Pb$_{3}$S$_{2}$Te (No. 15) was studied in PBEsol, where its calculated smallest direct gap equals 0.376 eV. Within PBEsol, RhPt2 (I41/amd) is found to have a mean atomic volume of 15 Å3/atom. Gold incorporated on the magnesium sublattice (site 2 of 2) in Mg$_{4}$NiZn (No. 69) (substituted fraction x = 1/16) was studied in optB88-vdW, where its density of states within about 0.4 eV of the Fermi energy equals 0.414 states/eV per atom. Within HSE06, the Al$_{2}$CO (110) surface (No. 122) (film thickness 4.7 Å) is found to have a conduction band minimum below the vacuum level of 3.9 eV. Within PBEsol, the Mg$_{2}$Y$_{3}$ (101) surface (No. 123) (film thickness 10.9 Å) is found to have an E$_{vac}$ − E$_{F}$ of 3.2 eV. Within HSE06, N substituting for O in La2O3 (R-3c) (1 in 18) is found to have an a-axis length of 6.237 Å, a unit-cell edge length c of 15.76 Å, a mean distance between the dopant and its 4 nearest neighbours of 2.518 Å and a change in average atomic volume of 0.641 %. Within PBEsol, W substituting for Ta (site 1 of 4) in Ta5Mo3 (I4mm) (1 in 20) is found to have a ΔE$_{sub}$ of 0.0 eV. Within PBEsol, Hg substituting for Ga (next to 4 As) in Ga3Al3P4As2 (P-4m2) (1 in 12) (remark: doubtful) is found to have a cell spin magnetic moment of 0.322 μB and a max. atomic spin moment m$_{s}$ of 0.037 μB. Within WC, the (110) surface of Cs3H2F (I4/mmm) (6.1 Å film) (remark: doubtful: it includes the strain energy of another functional's geometry) is found to have a surface energy γ of 0.1 J/m2. Germanium incorporated on the phosphorus sublattice in NaHgPO$_{4}$ (No. 63) (substituted fraction x = 1/4) was studied in r2SCAN+D3(BJ), where its cell spin magnetic moment equals 1 μB and its max. atomic spin moment m$_{s}$ equals 0.266 μB. Ti4Ta2MoWAl16 (Pm) was studied in PBEsol, where its ΔH$_{f}$ equals -0.3 eV/atom. Within BEEF-vdW, Hf4In2BN (P-3m1) is found to have a density of states within about 0.4 eV of the Fermi energy of 0.391 states/eV per atom.